DFT results

Within r2SCAN, YGaN2 (space group P-4m2, #115) is found to have a formation energy from the elements of -1.0 eV/atom. GaScAl2N4 (space group Cm, #8) was studied in rVV10, where its CBM effective mass equals 0.55 m₀. Within LDA, InGa4N4Sb (space group R3m) is found to have a formation energy from the elements of -0.5 eV/atom. K2CdTe2 (space group Ibam, #72) was studied in PBEsol, where its min. optical phonon freq. at Γ (imag. as negative) equals 44.36 cm-1, its average electronic part of the relative permittivity equals 5.037 and its polarization-averaged long-wavelength refractive index equals 2.244. Within PBEsol, LaYS3 (space group Cmcm, #63) (remark: without LO-TO splitting) is found to have a highest phonon wavenumber at q = 0 (without LO–TO splitting) of 342 cm-1. Within GAM, 2H-AgAlO2 is found to have an εs of 11. rhombohedral BaTiO3 (space group R3m) (+1% biaxial strain in the (10-10) plane) was studied in HSE06, where its calculated band-gap energy equals 3.8 eV. When unstrained BaTiO3 (P4mm) is measured, the band gap is 3.25 eV. CaLaZn4 (space group Imm2, #44) was studied in r2SCAN, where its min. optical phonon freq. at Γ (imag. as negative) equals 62.86 cm-1.